Within HSE06, LaNi2In (space group Pmma, orthorhombic) is found to have a density of states within about 0.4 eV of the Fermi energy of 0.416 states/eV per atom.
Nb4Se3S3 (space group Pm, monoclinic) was studied in HISS+SOC, where its calculated bandgap energy equals 0.0 eV.
The (110) surface plane of Pt3Cu (space group P4/mmm, tetragonal) (5.8 Å film) was studied in r2SCAN, where its calculated bandgap energy equals 0.0 eV.
NiPd3Au3Al (space group C2/c) was studied in r2SCAN, where its enthalpy of formation equals -0.3 eV atom⁻¹.
The (110) surface plane of CaYIr (space group F-43m, cubic) (11.9 Å film) was studied in HSE06, where its calculated bandgap energy equals 0.0 eV.
Within rVV10, Sb substituting for Ta (site 1 of 2) in 4Hb-TaS2 (space group P63/mmc) (1 in 12) is found to have a density of states within about 0.4 eV of the Fermi energy of 0.536 states/eV per atom.
Within HSE06, CuAg3Ga2Al2Te8 (space group C2) is found to have a calculated bandgap energy of 0.9 eV.
Within HSE06, the (11-20) surface of Rb2YScS4 (space group P-3m1) (5.9 Å film) is found to have a VBM depth below vacuum of 4.6 eV.
The Te_I^0 defect in Ga2Te2BrI (space group Cm, monoclinic) (36-atom cell) was studied in HSE06+D3(BJ), where its calculated largest energy gap near the Fermi level equals 1.059 eV, its calculated HOMO-LUMO gap equals 1.059 eV, its total magnetization of the cell equals 1 μ_B and its largest single-site spin moment (m_max) equals 0.563 μ_B.
The (010) surface plane of In4AlAs3Sb2 (space group Cm, monoclinic) (8.7 Å film) was studied in HSE12, where its VBM depth below vacuum equals 5.4 eV.
CuHfP2 (space group P4/nmm) was studied in PBEsol, where its calculated bandgap energy equals 0.0 eV.
Within r2SCAN, the (100) surface plane of CaIrFeGe2 (space group I-4m2, tetragonal) (6.1 Å film) is found to have a density of states within about 0.2 eV of the Fermi energy of 0.341 states/eV per atom, a spin polarization near the Fermi level of -8.09 % and a largest single-site spin moment (m_max) of 2.851 μ_B.
Within HSEsol, the (100) surface of BaHAt (space group P4/nmm) (7.1 Å film) is found to have an electron affinity (EA) of 1.5 eV.
The (110) surface plane of CoPt4Ni (space group P4/mmm, tetragonal) (5.7 Å film) was studied in PBEsol, where its mean nearest-neighbor separation equals 2.551 Å, its film thickness (nucleus to nucleus) equals 3.756 Å and its shortest interatomic distance equals 2.509 Å.
The Li_Mo defect in bcc molybdenum (1 in 32) was studied in PET-OMAD-S (machine-learned potential), where its substitution energy E_sub equals 1.2 eV.
Within HSE06, Mo2O3 (space group R-3c) (remark: doubtful: it includes the strain energy of another functional's geometry) is found to have an enthalpy of formation of -1.7 eV atom⁻¹.
Within PBEsol, Nb13Au3 (space group Pmmm, orthorhombic) is found to have a density of states within about 0.4 eV of the Fermi energy of 1.068 states/eV per atom.
The V_B^0 defect (next to 4 N) in B3N2As (space group I-4m2, tetragonal) (30-atom cell) was studied in WC, where its calculated largest energy gap near the Fermi level equals 0.628 eV and its calculated HOMO-LUMO gap equals 0.000 eV.
The (001) surface plane of Ag2In (space group Pnma, orthorhombic) (13.2 Å film) was studied in r2SCAN, where its work function φ equals 4.2 eV.
Within optB88-vdW, the V_Al^0 defect in AlSbSe4 (space group C2/m, monoclinic) (36-atom cell, from the pure elements) (remark: doubtful: it includes the strain energy of another functional's geometry) is found to have a formation enthalpy of 3.2 eV.
Within BEEF-vdW, the Br_Se defect in a sheet of Mo2S2SeTe (1 in 6) is found to have a calculated largest energy gap near the Fermi level of 1.073 eV and a calculated HOMO-LUMO gap of 0.000 eV.
Within rev-vdW-DF2, Sc substituting for Mg in AlB2-type MgB2 (space group P6/mmm) (1 in 24) (remark: doubtful: it includes the strain energy of another functional's geometry) is found to have a substitution energy E_sub of -2.4 eV.
Within LDA, the (100) surface plane of K2MgGeS4 (space group I-42m, tetragonal) (11.4 Å film) is found to have a VBM depth below vacuum of 6.2 eV.
Within PBEsol, weberite-type calcium pyroantimonate is found to have an enthalpy of formation of -2.3 eV atom⁻¹.